DFT results

[r²SCAN] zinc-blende GaAs (F-43m), Te on As's site next to a vacancy of Ga, net spin 1 μB at charge -1 and 0 μB at charge -2 (remark: depends on the cell's size; this method missed its lab check): (−/2−) double acceptor level above the valence band = 0.37 eV, (−/2−) double acceptor level below the conduction band = 0.59 eV
[r²SCAN] monoclinic ZrO2 (P21/c), N on O's site, on the O site with 3 Zr neighbours at a mean 2.09 Å, net spin 0 μB at charge +5 and 1 μB at charge +4 (remark: it has rearranged away from the named sites; this method missed its lab check): (5+/4+) transition level above the valence band = 0.11 eV, (5+/4+) transition level below the conduction band = 4.04 eV
[HSE] diamond cubic Si (Fd-3m), Au on Si's site next to interstitial vanadium (V, which isn't a vacancy), net spin 2 μB at charge 0 and 3 μB at charge -1: (0/−) acceptor level above the valence band = 0.73 eV, (0/−) acceptor level below the conduction band = 0.41 eV
[HSE] sphalerite (ZnS), Te_S (remark: a charge may not be stable; the host's gap may be too narrow): (+/0) donor level above the valence band = 0.07 eV, (+/0) donor level below the conduction band = 3.31 eV
[r²SCAN+rVV10] Se-substitutional As in freestanding ML 1T-HfSe2 (remark: depends on the cell's size; one charge is never the lowest in HSE06 (negative U); such values missed their lab check): (+/0) donor level above the valence band = -0.28 eV, (+/0) donor level below the conduction band = 1.23 eV, charge-state transition energy E(+1/0) on the absolute vacuum scale = -6.18 eV
[r²SCAN] HfO2 (Pca21), Sr on Hf's site, net spin 1 μB at charge +1 and 0 μB at charge 0 (remark: the same atoms are lower as another defect; this method missed its lab check): (+/0) donor level above the valence band = 0.08 eV, (+/0) donor level below the conduction band = 4.85 eV
[DD-RSH-CAM] ordered Ga0.25Al0.75P (P-43m, cubic), Ge_P, an ordered alloy (remark: this method missed its lab check): (+/0) donor level above the valence band = 0.37 eV, (+/0) donor level below the conduction band = 2.09 eV, (0/−) acceptor level above the valence band = 0.84 eV, (0/−) acceptor level below the conduction band = 1.62 eV
[HSE] AlAs, Li_Al (remark: may be too deep): (0/−) acceptor level above the valence band = 0.42 eV, (0/−) acceptor level below the conduction band = 1.67 eV
[HISS] InP, Cr_In, net spin 3 μB at charge 0 and 4 μB at charge -1 (remark: this method missed its lab check): (0/−) acceptor level above the valence band = 0.68 eV, (0/−) acceptor level below the conduction band = 1.04 eV; vs experiment: InP (F-43m): defect level above the valence band 0.96 eV (for Cr, acceptor), defect level below the conduction band 0.4 eV (for Cr, deep acceptor)
[HSE] tetragonal GeO2, Mn_Ge, net spin 3 μB at charge 0 and 4 μB at charge -1: (0/−) acceptor level above the valence band = 2.46 eV, (0/−) acceptor level below the conduction band = 1.32 eV
[HSE] rutile TiO2 (P42/mnm, tetragonal), Cr_Ti, net spin 0 μB at charge +2 and 1 μB at charge +1 (remark: depends on the cell's size; the host itself traps this carrier about as well): (2+/+) double donor level above the valence band = 0.49 eV, (2+/+) double donor level below the conduction band = 2.93 eV
[r²SCAN] bixbyite In2O3 (Ia-3, cubic), Ti_In–N_O center, in its lowest form at each charge (remark: not checked against measurements): (2+/0) transition level above the valence band = 0.96 eV, rate of change with pressure of ET − EV for the (+2/0) level = -12 meV/GPa, linear pressure coefficient of E_CBM − ε(+2/0) = 46 meV/GPa